Relaxed structures from a DFT study of N on O's site near the interface of amorphous Al2O3 on amorphous InGa3Zn2O8

They can include metastable forms and reference structures, such as a clean host or a free molecule. Learned potentials proposed many of the starting structures, and made any amorphous part.

A periodic cell (Al52Ga30In10O158Zn20), relaxed in r2SCAN:
270
Lattice="11 0 0 0 11 0 0 0 25.3497" pbc="T T T"
Ga 8.37 3.92 0.221
O 7.883 9.394 0.197
O 0.293 9.916 0.274
In 2.515 3.915 0.433
Zn 7.585 0.349 0.703
Zn 3.606 0.677 0.669
O 5.602 7.202 0.662
Ga 5.545 5.247 0.95
Ga 9.597 9.106 0.91
Ga 3.45 7.36 0.989
O 3.689 5.485 1.136
O 8.96 5.489 1.11
O 5.788 3.207 1.196
In 10.998 6.205 1.228
O 1.528 7.741 1.176
O 8.994 2.84 1.595
O 2.995 2.29 1.653
Zn 10.934 2.869 1.7
O 3.298 10.091 1.697
O 0.369 0.988 1.77
Zn 1.442 9.721 1.904
O 6.269 0.36 2.148
O 8.995 10.576 2.103
O 0.813 4.471 2.282
O 9.873 7.81 2.301
Ga 6.035 2.101 2.605
Zn 8.307 6.411 2.726
O 6.015 5.523 2.776
O 3.952 7.823 2.762
O 7.262 8.012 3.042
Ga 10.28 0.386 3.173
Zn 8.712 3.667 3.276
Ga 5.638 7.294 3.333
Ga 2.817 2.013 3.436
Ga 3.863 9.86 3.421
In 7.294 10.025 3.43
O 0.379 9.837 3.597
O 4.641 2.54 3.844
O 0.959 6.732 3.823
O 7.284 2.459 3.912
Zn 4.78 4.577 3.879
Ga 10.712 8.075 3.942
Ga 1.27 4.827 4.039
O 2.87 0.34 4.096
O 10.002 1.899 4.263
O 8.73 5.261 4.267
Zn 2.801 7.147 4.295
O 5.434 9.767 4.362
O 1.75 2.962 4.547
O 3.111 5.228 4.645
O 8.686 10.703 4.867
O 2.979 8.912 5.019
Zn 1.627 10.336 5.116
Ga 8.302 1.54 5.198
O 5.201 7.218 5.154
Ga 5.461 2.444 5.555
O 5.888 4.254 5.588
O 10.046 8.003 5.626
O 0.515 4.734 5.778
Zn 10.682 2.956 5.851
Ga 4.666 8.864 5.947
O 6.644 1.145 6.082
In 7.81 5.009 6.162
Zn 4.816 5.845 6.392
O 8.733 2.902 6.483
In 2.441 3.894 6.483
Zn 10.742 6.333 6.591
In 9.09 9.57 6.635
O 4.011 2.432 6.716
O 0.59 10.319 6.691
O 4.553 10.457 6.976
O 7.057 9.139 7.149
O 0.946 2.543 7.447
Ga 6.341 10.825 7.386
O 9.183 5.737 7.48
O 1.286 7.068 7.533
O 6.334 5.953 7.633
Zn 1.513 0.674 7.675
O 3.629 5.1 7.738
O 4.241 8.041 7.729
Ga 0.848 8.787 7.783
O 8.735 0.264 7.993
Ga 4.39 1.92 8.437
In 7.987 2.253 8.452
O 10.088 8.965 8.492
Zn 2.925 6.765 8.622
Ga 3.866 9.776 8.633
O 6.077 1.187 8.687
In 6.2 7.798 8.73
O 3.097 0.719 8.862
Ga 5.431 4.809 8.946
O 2.064 9.428 8.96
Ga 0.315 2.715 9.202
O 7.097 3.988 9.236
Zn 8.733 5.172 9.244
O 0.205 0.836 9.629
O 9.619 3.242 9.594
O 5.482 9.67 9.608
O 4.401 3.296 9.659
Ga 9.553 10.866 9.672
O 4.906 6.314 9.917
O 7.814 7.238 9.938
Ga 9.517 7.907 9.896
O 1.44 3.853 10.146
Zn 1.856 0.016 10.299
O 10.15 6.256 10.332
Zn 6.269 0.208 10.531
O 8.162 0.917 10.514
O 2.372 6.985 10.68
Ga 3.065 3.299 10.909
O 9.771 9.455 10.991
In 0.88 5.606 11.144
O 3.005 9.892 11.328
O 2.418 1.703 11.612
In 9.004 2.543 11.576
Zn 7.783 6.291 11.704
Ga 4.341 6.444 11.669
Ga 2.248 8.399 11.934
O 5.298 1.071 12.015
O 3.493 4.717 12.046
O 8.38 4.487 12.187
O 6.025 6.876 12.393
Zn 3.678 0.208 12.533
O 10.249 1.186 12.728
Ga 9.826 9.006 12.796
Ga 1.066 1.355 12.87
O 0.61 8.207 12.902
O 3.527 7.557 13.004
O 8.463 7.781 12.981
O 0.551 5.476 13.247
Ga 6.139 1.897 13.369
Ga 6.697 8.222 13.505
O 7.988 2.098 13.589
O 6.045 3.717 13.629
O 1.965 10.939 13.586
Zn 4.212 4.246 13.721
O 6.54 10.028 13.741
Al 7.839 4.148 13.83
O 1.186 2.714 14.059
Al 0.717 6.977 14.192
Al 0.188 4.123 14.278
Ga 9.197 0.798 14.383
O 9.749 9.985 14.377
O 9.491 4.119 14.721
O 7.49 5.644 14.8
Al 3.775 7.546 14.814
O 4.246 5.754 15.011
O 5.499 1.382 15.076
O 5.819 7.65 15.12
O 2.112 6.796 15.192
O 3.466 9.307 15.153
O 10.378 7.232 15.284
Al 2.125 10.478 15.256
Al 6.385 10.822 15.28
O 3.37 3.46 15.45
O 10.031 1.947 15.714
Al 5.898 5.858 15.655
Al 8.806 6.477 15.719
O 7.975 0.331 15.866
Al 1.758 2.531 15.854
O 0.99 4.317 15.869
Al 2.655 5.189 15.865
Al 10.044 8.97 15.922
O 2.626 0.988 16.037
O 8.367 8.202 16.126
O 0.754 9.636 16.055
Al 4.85 2.702 16.165
O 0.228 1.477 16.364
Al 9.558 3.554 16.5
O 5.807 4.186 16.47
O 5.791 9.796 16.552
Al 6.702 8.248 16.776
Al 4.148 9.32 16.817
O 8.947 5.195 16.995
O 4.109 7.607 17.032
O 7.967 2.87 17.079
O 6.714 6.401 17.231
Al 8.001 1.146 17.464
Al 7.245 4.476 17.464
O 2.702 5.317 17.613
O 2.965 10.191 17.649
O 4.501 1.981 17.691
O 1.825 2.636 17.808
Al 1.223 9.609 17.806
Al 2.879 1.042 17.949
O 10.414 3.436 18.098
O 10.32 9.108 18.128
Al 2.968 6.97 18.195
O 1.51 7.939 18.248
O 6.63 0.556 18.378
O 9.468 0.793 18.392
Al 0.084 1.767 18.371
Al 1.337 4.346 18.355
O 0.207 5.716 18.535
O 6.983 8.557 18.507
O 1.046 0.216 18.577
Al 9.559 5.073 18.967
Al 7.356 6.864 18.999
Al 10.864 7.428 18.966
O 9.106 6.873 19.119
Al 5.292 1.546 19.244
O 7.586 4.818 19.153
Al 9.575 10.274 19.33
Al 6.486 10.033 19.492
O 4.791 9.355 19.611
O 3.546 0.937 19.674
O 3.559 6.805 19.821
O 1.958 4.307 20.101
O 6.054 6.462 20.137
O 0.58 1.937 20.156
O 6.094 2.908 20.157
O 8.109 10.148 20.247
Al 1.089 0.195 20.453
Al 6.235 4.706 20.57
Al 4.997 7.854 20.64
O 2.192 9.767 20.587
O 5.826 0.454 20.669
O 9.91 4.691 20.667
O 0.322 7.47 20.678
Al 3.878 10.463 20.691
O 10.564 10.343 20.758
Al 3.046 5.511 20.879
Al 1.383 3.031 21.227
O 4.473 4.591 21.39
Al 6.697 1.81 21.512
Al 1.832 8.179 21.546
O 6.375 8.7 21.49
Al 0.176 5.814 21.563
O 3.702 8.27 21.882
Al 7.746 9.632 21.904
O 8.371 2.367 21.969
O 7.296 4.89 22.046
O 1.924 6.279 21.993
Al 8.98 4.223 22.142
O 1.098 0.475 22.244
O 2.779 2.466 22.232
O 0.513 3.986 22.398
O 4.005 10.955 22.487
Al 10.738 10.22 22.583
Al 4.225 3.387 22.665
O 9.22 9.079 22.716
O 9.874 6.036 22.758
O 7.225 0.147 22.86
O 5.723 2.466 22.852
Al 2.572 0.849 23.039
O 0.931 8.88 23.03
O 5.104 6.432 23.335
Al 6.667 5.789 23.444
Al 8.572 1.425 23.483
Al 9.346 7.487 23.538
Al 4.302 7.94 23.483
Al 5.478 10.843 23.515
O 10.055 0.507 23.878
O 9.338 3.748 23.935
O 7.668 7.144 24.014
Al 0.103 3.97 24.078
O 5.496 9.167 24.098
O 4.106 3.504 24.419
O 2.975 8.044 24.626
O 2.159 0.561 24.688
Al 5.763 2.616 24.773
O 6.698 4.607 24.82
Al 1.148 8.42 24.778
O 5.179 0.885 24.898
O 7.591 1.951 24.872
O 0.98 5.186 24.977
O 10.366 7.722 24.969
O 0.578 2.608 25.092
Al 6.671 8.224 25.052
Al 0.461 0.767 25.247

A periodic cell (Al104Ga60In20NO315Zn40, charge +3), relaxed in HSE06:
540
Lattice="11 11 0 -11 11 0 0 0 25.3497" pbc="T T T"
Ga -2.63 3.935 0.225
O -3.133 9.368 0.229
O 7.855 9.363 0.212
Ga -2.647 14.906 0.212
O 0.285 9.913 0.287
O 0.255 20.896 0.277
In 2.52 3.919 0.421
In 2.532 14.885 0.393
O -5.379 7.183 0.707
O 5.587 7.207 0.653
Zn -3.455 11.317 0.699
Zn 7.501 11.295 0.685
Zn -7.438 11.697 0.677
Zn 3.602 11.673 0.681
Ga -1.411 9.093 0.92
Ga 5.538 16.23 0.933
Ga -5.46 16.254 0.949
Ga -1.432 20.083 0.922
Ga 3.468 7.355 0.981
Ga 3.413 18.321 0.974
O -2.043 5.494 1.125
O 3.687 5.481 1.132
O -2.067 16.47 1.13
O 3.681 16.459 1.105
In -0.014 6.201 1.224
O 1.533 7.727 1.175
O -5.208 14.204 1.203
O 5.789 14.174 1.199
In -0.041 17.184 1.218
O 1.494 18.71 1.171
O -2.03 2.859 1.608
O -2.01 13.844 1.594
O 0.328 0.996 1.735
Zn -0.081 2.886 1.654
O -7.742 10.135 1.744
O -8.043 13.317 1.675
O 2.977 13.303 1.674
Zn -0.066 13.886 1.664
O 3.293 10.112 1.751
O 0.36 12.005 1.755
Zn -9.579 9.688 1.883
Zn 1.448 9.692 1.896
O 8.961 10.536 2.144
O -2.013 10.551 2.136
O 6.254 11.34 2.191
O -4.715 11.368 2.187
O 0.748 4.488 2.324
O -1.127 7.803 2.316
O 0.728 15.493 2.347
O -1.134 18.789 2.321
Ga -4.958 13.107 2.612
Ga 6.027 13.084 2.617
O -7.076 7.82 2.722
Zn -2.713 17.424 2.731
O -5.015 5.499 2.767
Zn -2.691 6.406 2.751
O 3.951 7.821 2.77
O -5.008 16.535 2.782
O -3.753 7.995 3.09
O 7.242 8.006 3.101
Ga -0.709 11.392 3.135
Ga 10.273 11.387 3.12
Zn -2.33 14.701 3.241
Zn -2.35 3.652 3.288
Ga -5.391 7.281 3.261
Ga 5.619 7.295 3.374
Ga -7.161 9.907 3.444
In -3.719 10.002 3.438
Ga 3.866 9.873 3.461
In 7.277 10.011 3.464
Ga -8.19 13.033 3.456
Ga 2.813 13.009 3.452
O 0.374 9.847 3.596
O 0.35 20.836 3.586
O -6.356 13.56 3.845
O 0.937 6.742 3.878
Ga -0.297 8.091 3.947
O -3.721 13.476 3.933
O 4.638 13.531 3.867
Zn -6.245 15.597 3.884
Zn 4.772 15.559 3.881
O 0.949 17.741 3.914
O 7.254 13.412 3.959
Ga -0.305 19.077 3.959
Ga 1.246 4.835 4.06
O -8.142 11.376 4.147
O 2.882 11.353 4.143
Ga 1.25 15.837 4.071
O -1.02 1.814 4.293
O -2.324 5.23 4.296
Zn 2.787 7.143 4.283
O -0.988 12.829 4.307
O -2.291 16.259 4.28
Zn 2.815 18.14 4.256
O 5.423 9.746 4.415
O -5.587 9.779 4.369
O 1.737 2.971 4.57
O 1.747 13.948 4.581
O 3.089 5.223 4.654
O 3.101 16.202 4.658
O -2.41 10.688 4.929
O -8.056 8.923 4.986
O 2.964 8.905 5.032
O 8.581 10.655 4.978
O -5.882 7.22 5.094
Zn -9.42 10.331 5.09
Zn 1.61 10.327 5.106
O 5.175 7.202 5.198
Ga -2.699 12.535 5.191
Ga 8.291 12.5 5.233
Ga -5.535 13.48 5.541
O -0.97 8.046 5.625
Ga 5.467 13.437 5.569
O 5.886 15.244 5.611
O -5.101 15.281 5.605
O -0.96 19.017 5.652
Zn -0.321 2.927 5.835
O 0.495 4.717 5.799
O 0.531 15.705 5.823
Ga -6.394 8.855 5.91
Zn -0.294 13.928 5.854
Ga 4.614 8.832 5.981
O -4.357 12.204 6.119
In -3.207 4.973 6.192
O 6.636 12.167 6.181
In -3.188 15.987 6.151
Zn 4.815 16.856 6.358
O -2.262 2.859 6.503
In 2.412 3.89 6.496
Zn 4.804 5.839 6.458
O -2.251 13.883 6.498
In 2.463 14.867 6.469
Zn -0.283 6.345 6.571
Zn -0.255 17.331 6.589
In 9.071 9.545 6.704
In -1.91 9.588 6.655
O 0.633 10.342 6.718
O -6.973 13.466 6.71
O 0.591 21.294 6.699
O 4.033 13.424 6.761
O -6.478 10.445 6.949
O 4.529 10.411 7.028
O -3.91 9.198 7.223
O 7.067 9.139 7.28
Ga -4.718 10.833 7.328
O 0.926 2.497 7.431
Ga 6.301 10.801 7.414
O -1.847 5.747 7.468
O 1.269 7.092 7.482
O 0.98 13.548 7.527
O -1.823 16.694 7.461
O -4.702 6.006 7.614
O 1.279 18.048 7.578
O 3.571 5.095 7.739
O -6.77 8.053 7.707
Zn -9.501 11.65 7.681
Zn 1.544 11.663 7.737
O 3.635 16.081 7.718
O -4.679 16.916 7.713
O 4.224 8 7.795
Ga 0.857 8.795 7.78
Ga 0.841 19.769 7.788
O -2.122 11.309 8.017
O 8.79 11.241 8.085
Ga -6.591 12.919 8.407
In -2.994 13.218 8.428
O -0.911 8.925 8.458
Ga 4.407 12.908 8.48
In 7.99 13.203 8.47
O -0.905 19.876 8.487
Ga -7.15 9.78 8.615
Zn 2.946 17.76 8.603
Zn 2.81 6.685 8.677
In -4.82 7.818 8.721
Ga 3.864 9.725 8.684
O 6.074 12.14 8.749
O -4.908 12.163 8.671
In 6.162 7.772 8.803
O -7.888 11.729 8.823
O -8.946 9.462 8.932
O 3.114 11.72 8.922
Ga 5.39 15.825 8.893
O -3.953 3.965 9.042
O 2.055 9.444 8.975
Ga -5.527 15.789 9.02
Ga 0.323 2.729 9.196
Zn -2.262 5.093 9.215
Zn -2.287 16.194 9.228
Ga 0.337 13.701 9.26
O -3.854 14.935 9.265
O -1.397 3.204 9.528
O -5.557 9.666 9.603
O -1.363 14.201 9.637
O -6.54 14.276 9.636
O 0.213 0.868 9.682
O 5.46 9.64 9.684
Ga -1.404 10.872 9.693
O 0.247 11.839 9.7
O 4.363 14.307 9.673
Ga -1.516 7.859 9.829
Ga 9.557 10.939 9.778
O 1.572 3.915 9.855
O -6.151 6.312 9.894
O -3.236 7.28 9.933
Ga -1.499 18.92 9.925
O 4.919 6.267 10.011
O -3.179 18.195 9.95
O -0.937 6.211 10.325
Zn -9.105 11.051 10.29
O 1.385 14.851 10.279
Zn 1.902 10.997 10.361
O -0.862 17.263 10.372
Zn -4.763 11.199 10.523
O -2.835 11.893 10.512
O 2.123 6.843 10.624
Zn 6.268 11.214 10.591
O 8.186 11.994 10.575
O 2.339 18 10.715
Ga 3.057 3.325 10.825
O -1.218 9.423 10.922
Ga 3.064 14.307 10.955
O -1.252 20.473 10.996
In 0.697 5.353 11.176
In 0.868 16.66 11.177
O -8 9.88 11.308
O 2.935 9.8 11.404
O -8.58 12.725 11.511
In -2.088 13.544 11.541
In -1.866 2.562 11.68
Zn -3.253 6.27 11.697
O 2.434 12.723 11.682
Ga 4.33 17.472 11.659
Ga 4.455 6.323 11.791
Zn -3.134 17.318 11.776
Ga 2.213 8.22 11.859
O 3.596 4.616 12.041
O -5.713 12.044 12.023
Ga 2.243 19.425 11.979
O -0.045 3.486 12.072
O -2.826 4.434 12.128
O 5.307 11.987 12.116
O 3.506 15.729 12.066
O -2.59 15.452 12.221
O -4.999 6.919 12.368
O 6.103 6.848 12.463
Zn -7.372 11.233 12.514
Zn 3.696 11.066 12.617
O -0.716 12.327 12.646
Ga -1.148 8.93 12.704
O -0.723 0.975 12.812
Ga 1.037 1.486 12.783
Ga -1.173 20.123 12.847
O -2.558 7.791 12.912
O 0.617 8.235 12.916
Ga 1.099 12.366 12.935
O 0.595 19.219 12.912
O 3.509 7.448 12.981
O -7.462 7.575 13.002
O -2.499 18.834 12.979
O 0.512 16.486 13.247
O 0.735 5.566 13.267
Ga 6.238 12.796 13.437
Ga -4.92 12.88 13.392
Ga -4.294 8.248 13.486
O -9.057 10.993 13.514
O -3.054 13.044 13.509
Ga 6.741 8.214 13.579
O 8.068 13.065 13.618
O -4.977 14.696 13.64
O 1.961 10.951 13.654
O 6.066 14.611 13.74
Zn 4.324 15.296 13.705
Al 0.162 4.01 13.836
Al -3.132 4.088 13.831
Zn 4.104 4.135 13.793
O 6.576 10.006 13.824
O -4.402 10.06 13.757
Al -3.189 15.111 13.847
O 1.372 2.73 14.032
Al 0.747 6.996 14.215
O -1.274 10.017 14.212
Ga -1.817 11.803 14.244
O 1.078 13.68 14.193
Al 0.687 18.003 14.221
Al 0.18 15.17 14.327
O 9.743 9.97 14.468
O -1.455 4.007 14.587
Ga 9.459 11.908 14.594
O -1.505 14.973 14.746
O -3.467 5.627 14.775
Al 3.749 7.496 14.836
Al -7.191 7.582 14.812
O -3.501 16.597 14.818
O 4.199 5.705 15.011
O 4.297 16.78 15.024
O 5.802 7.597 15.135
O -5.153 7.669 15.099
O 3.452 9.276 15.14
O -7.547 9.351 15.118
O -5.53 12.378 15.104
O 2.136 17.826 15.147
O -0.674 7.265 15.178
Al -8.95 10.467 15.169
O 5.578 12.333 15.153
O 2.093 6.809 15.274
Al 2.096 10.43 15.328
Al -4.584 10.847 15.294
O -0.653 18.188 15.327
Al 6.509 10.799 15.37
O 3.467 14.485 15.443
O 3.297 3.428 15.506
Al -5.142 16.802 15.648
Al -5.035 5.861 15.658
Al -2.201 6.496 15.735
Al -0.999 8.984 15.697
Al 1.491 2.489 15.815
O 0.83 4.278 15.831
N -0.899 12.762 15.774
O 1.079 15.405 15.842
Al -2.245 17.476 15.784
O -0.423 1.895 15.869
Al 2.52 5.123 15.858
O 8.105 11.344 15.929
O -2.986 11.372 15.89
Al 1.907 13.697 15.852
Al 2.722 16.274 15.864
Al -0.99 19.95 15.974
O 0.741 20.6 16.04
O -2.616 8.271 16.09
O 0.653 9.608 16.061
O -8.663 11.947 16.059
O 2.354 12.032 16.05
O -2.683 19.182 16.146
Al -6.235 13.693 16.207
Al 4.957 13.714 16.169
Al -1.116 3.563 16.374
O -5.211 9.812 16.532
O -0.187 12.106 16.493
Al -1.51 14.525 16.536
O -5.226 15.144 16.491
O 5.905 15.187 16.504
O 5.787 9.765 16.573
Al 6.645 8.193 16.805
Al -4.278 8.282 16.761
Al 4.131 9.303 16.828
Al -6.868 9.364 16.779
O -1.925 5.184 16.918
O -2.823 2.857 16.956
O -6.907 7.643 16.99
O 4.102 7.59 17.039
O -2.08 16.158 17
O -3.077 13.827 17.072
O -4.174 6.446 17.163
O -4.297 17.348 17.229
Al -3.564 4.409 17.377
O 2.859 10.209 17.502
Al -3.067 12.123 17.537
Al 8.055 12.193 17.495
Al -3.793 15.456 17.48
O 2.631 5.27 17.599
O 4.416 12.977 17.643
O 2.742 16.352 17.614
O -8.05 10.181 17.661
O -6.623 12.929 17.699
O 1.69 13.679 17.745
O 1.628 2.568 17.766
Al 1.121 9.601 17.842
Al 1.211 20.6 17.783
Al -8.253 12.011 17.935
Al 2.779 12.037 17.936
O -0.698 14.384 18.125
O -0.709 20.092 18.091
O -0.574 3.486 18.198
Al 2.919 6.931 18.157
Al 2.987 18.017 18.199
O 1.489 18.926 18.241
O 1.5 7.944 18.256
O -0.645 9.137 18.337
O 6.634 11.602 18.348
Al 1.277 4.327 18.385
O -4.454 11.544 18.396
Al 1.407 15.393 18.38
Al 0.023 1.812 18.534
O 6.943 8.503 18.529
O -4.027 8.564 18.498
O -1.606 11.798 18.502
O 9.486 11.823 18.457
Al 0.001 12.792 18.541
O 0.198 16.666 18.535
O 0.231 5.74 18.636
O -10.011 11.207 18.572
O 1.023 11.26 18.603
Al -1.423 5.072 18.984
Al -3.637 6.85 18.953
Al -0.149 7.451 19.022
Al -1.456 16.03 18.984
Al -3.654 17.823 19.02
Al -0.144 18.393 18.961
O -3.381 4.788 19.085
O -1.899 6.863 19.099
O -1.899 17.832 19.101
Al 5.262 12.535 19.194
O -3.436 15.788 19.166
Al 9.591 10.266 19.323
Al -5.817 12.521 19.265
Al -1.464 10.267 19.434
O 4.717 9.363 19.524
Al -4.549 10.02 19.502
Al 6.458 9.989 19.522
O -6.218 9.328 19.637
O 3.507 11.93 19.628
O -7.55 11.906 19.697
O 3.554 6.762 19.772
O 3.569 17.801 19.816
O 1.987 4.24 20.091
O -4.937 6.437 20.089
O 6.073 13.895 20.134
O 2.009 15.288 20.098
O 0.58 1.899 20.241
O 6.039 6.44 20.156
O 8.111 10.171 20.21
O 0.585 12.955 20.228
O -4.968 13.884 20.155
O -2.952 10.135 20.295
Al -9.894 11.151 20.468
Al 1.071 11.194 20.508
Al 6.25 15.689 20.529
Al -5.994 7.825 20.65
Al 4.949 7.847 20.558
O -8.814 9.715 20.59
O 2.162 9.772 20.592
O 5.779 11.444 20.626
Al -4.806 15.683 20.587
O -1.114 4.705 20.701
O 0.273 7.499 20.737
Al -7.139 10.434 20.71
Al 3.859 10.468 20.661
O -5.243 11.439 20.682
O -1.103 15.662 20.685
O 0.308 18.432 20.669
O -0.485 10.42 20.844
O -0.429 21.301 20.752
Al 3.032 5.491 20.853
Al 3.067 16.517 20.889
Al 1.401 3.022 21.26
O 6.344 8.78 21.329
Al 1.422 14.05 21.26
O 4.449 4.578 21.412
O 4.488 15.596 21.404
O -4.643 8.641 21.539
Al -4.35 12.791 21.512
Al 6.679 12.789 21.481
Al 1.82 19.145 21.549
Al 0.151 5.82 21.577
Al 1.805 8.177 21.552
Al 0.162 16.798 21.576
O 3.69 8.251 21.842
O -7.306 8.224 21.89
Al -3.29 9.596 21.945
Al 7.736 9.636 21.858
O -3.722 4.885 22.035
O 1.912 6.271 21.953
O -2.672 13.346 21.972
O 8.348 13.361 21.96
O 1.916 17.263 21.981
Al -2.047 4.208 22.148
Al -2.055 15.2 22.145
O -3.731 15.867 22.051
O 2.798 13.458 22.245
O -9.899 11.405 22.26
O 1.101 11.47 22.291
O -8.231 13.436 22.269
O 0.528 3.996 22.403
O 0.542 15.009 22.407
O -7.015 10.915 22.512
O 3.995 10.946 22.468
Al -0.28 10.223 22.634
Al -0.277 21.187 22.576
O -1.8 9.071 22.748
Al -6.792 14.37 22.682
Al 4.25 14.374 22.66
O -1.814 20.062 22.693
O -1.119 6.02 22.807
O 7.209 11.138 22.814
O 5.721 13.421 22.845
O -1.137 17.021 22.766
O -3.809 11.123 22.878
O -5.301 13.443 22.866
O 0.893 19.827 23.032
O 0.923 8.877 23.051
Al -8.442 11.815 23.054
Al 2.583 11.841 23.055
O 5.096 6.438 23.341
Al -4.342 5.778 23.442
O -5.906 6.42 23.403
Al -4.354 16.775 23.442
Al -6.707 7.932 23.494
Al 4.283 7.938 23.451
Al -5.546 10.827 23.54
Al 5.472 10.844 23.48
Al -2.462 12.402 23.481
Al 8.555 12.413 23.467
Al -1.669 18.479 23.527
Al -1.659 7.477 23.557
O -1.678 3.73 23.935
O -0.969 11.504 23.9
O 10.034 11.486 23.857
O -1.67 14.735 23.929
O -3.338 7.127 24.022
O 5.506 9.156 24.03
O -3.35 18.135 23.987
Al 0.087 3.972 24.07
O -5.518 9.153 24.128
Al 0.091 14.967 24.073
O -6.897 14.495 24.434
O 4.125 14.472 24.416
O 2.98 8.054 24.627
O 2.956 19.038 24.636
O -8.869 11.546 24.7
O 2.166 11.562 24.705
O -4.301 4.59 24.825
Al 1.146 8.416 24.787
Al -5.251 13.597 24.783
Al 5.776 13.578 24.773
O -4.312 15.61 24.83
Al 1.115 19.398 24.778
O 5.186 11.845 24.901
O -5.839 11.871 24.924
O -3.425 12.937 24.878
O 7.584 12.907 24.87
O 0.97 5.159 25.006
O -0.639 7.722 24.989
Al 6.648 8.209 25.016
O 0.968 16.152 25.013
O -0.671 18.706 24.977
O 0.554 2.599 25.072
Al -4.339 8.196 25.06
O 0.584 13.603 25.077
Al 0.426 0.757 25.221
Al 0.459 11.764 25.241
